DFT results

With DFT (PBEsol), we obtain for a thin film exposing the (10$\bar{1}$1) face of AlZn$_{4}$ (roughly 10 Å in thickness, a {733} face of the cubic parent, outermost zinc substituted with silver) a calculated band gap of 0.0 eV.
With RS-DDH, we obtain for MgAsP in Pna2$_{1}$ a calculated band gap of 2.0 eV.